Simulation summary

Task: estimate the r2SCAN+rVV10 result for a surface Al atom (bonded to 9 Al, and to F of the adsorbate; 0.2 Å above the adsorbate-free surface's top heavy atom) beside reacted hexafluorobutadiene (split into 2 × F (on Al) and C4F4 (on Al)) on adsorbate-free Al(111) (adsorption density 0.91 nm⁻²) (remark: other products may be lower).
Answer: min. Al-Al bond distance 2.73 Å, longest Al-Al bond distance 2.99 Å and Al–F(ads) bond length 1.68 Å